formula & symmetry & case & functional & remark & result \\
\hline
Au & Fm-3m & free-standing 0.71 nm thick (111) film, 3 atomic layers, with 6.8 F atoms/nm² adsorbed in an ordered layer on the top face & RPBE on rescaled r²SCAN geometries & - & DOS(E$_F$) normalised by the number of atoms in the conductor 0.300 states/(eV atom) \\
tetragonal Ru$_2$Al$_3$ & I4/mmm & freestanding nanowire (growth direction [100], diameter 0.75 nm), 10 atoms per unit cell, composition Al$_6$Ru$_4$ & r2SCAN meta-GGA & magnetic here, unlike the bulk, perhaps spuriously; functionals differ widely on its moments; another spin state competes & DOS at E$_F$ 0.582 states/(eV atom) \\
tetragonal Al$_3$Hf & I4/mmm & freestanding 3.05-nm-thick (112)-oriented thin film, Al3Ti-type (D0₂₂), slab of 13 atomic layers & PBEsol + non-self-consistent spin-orbit coupling on rescaled r²SCAN geometries & - & DOS at E$_F$ 0.360 states/(eV atom) \\
hexagonal TaSi$_2$ (tantalum disilicide) & P6$_2$22 & freestanding 0.66-nm-thick (0001)-oriented thin film, 3-layer slab & RPBE on rescaled r²SCAN geometries & - & DOS at E$_F$ 1.11 states/(eV atom) \\
Ta & Im-3m & free-standing 1.97 nm diameter [111] nanowire, 48 atoms per repeat & RPBE on rescaled r²SCAN geometries & - & DOS at E$_F$ 1.15 states/(eV atom) \\
cubic NiAl (nickel monoaluminide) & Pm$\bar{3}$m & V randomly substituted for Al, 11.8 per 100 lattice sites, i.e. 24% of the Al sublattice, ferromagnetic initialization & DFT (PBEsol) & - & DOS at E$_F$ 0.66 states/(eV atom) \\
cubic PtAl$_2$ (platinum dialuminide) & Fm$\bar{3}$m & freestanding 0.63-nm-thick (110)-oriented thin film, 3-layer slab & PBEsol + non-self-consistent spin-orbit coupling on rescaled r²SCAN geometries & - & DOS at E$_F$ 0.532 states/(eV atom) \\
amorphous Ir65Ta35 & - & melt-quenched & DFT (PBEsol) & a learned potential made the glass & density of states at the Fermi energy N(E$_F$) 0.62 states/(eV atom) \\